Simulation summary

binary-encounter-Bethe (BEB) theory on Hartree-Fock orbitals with an ωB97M-V threshold run on gaseous WF5(NEtMe), name: (ethylmethylamido)pentafluorotungsten (remark: not checked against measurements; Hartree-Fock's electronic state may differ from DFT's) finished: total ionization cross section at an incident electron energy of 100 eV = 16.6 Å², total ionization cross section at an incident electron energy of 200 eV = 14.7 Å², total ionization cross section at an incident electron energy of 500 eV = 9.45 Å², total ionization cross section at an incident electron energy of 1000 eV = 5.94 Å²
binary-encounter-Bethe (BEB) theory on Hartree-Fock orbitals with an ωB97M-V threshold run on gaseous SrCl2, name: strontium dichloride (remark: not checked against measurements) finished: total ionization cross section at an incident electron energy of 100 eV = 10.2 Å², total ionization cross section at an incident electron energy of 200 eV = 7.48 Å², total ionization cross section at an incident electron energy of 500 eV = 4.14 Å², total ionization cross section at an incident electron energy of 1000 eV = 2.45 Å²